DFT results

formula & system & method & remark & total energy difference with respect to the polar Pca2_1 polymorph [meV per formula unit] \\
\hline
HfO$_{2}$ in the orthorhombic Pbcn structure with 3.12% Sr and 3.12% Mo substitution on the cation sublattice & no applied stress, one SQS realization with cell contents Hf$_{30}$SrMoO$_{64}$ & HSE06 on r2SCAN+rVV10 geometries & not checked against measurements & -15.7 \\
m-Hf$_{0.5}$Zr$_{0.5}$O$_{2}$ (P21/c) with 1.56% Se on the anion sublattice & no applied stress, one SQS realization with cell contents Hf$_{16}$Zr$_{16}$O$_{63}$Se & HSE06 on r2SCAN+rVV10 geometries & not checked against measurements & -65.7 \\